ordered W0.75Mo0.25Se2 (P-6m2, hexagonal) by rev-vdW-DF2 → m_e* 0.54 m_e
Rb2KInF6 (Fm-3m, cubic), +1.2% biaxial strain in the (001) plane by DFT-r2SCAN → hole conductivity effective mass (directional harmonic mean) 2.336 m_e, total energy per atom referenced to zero strain 0.995 meV per atom, average in-plane stress (tensile positive) 1.092 GPa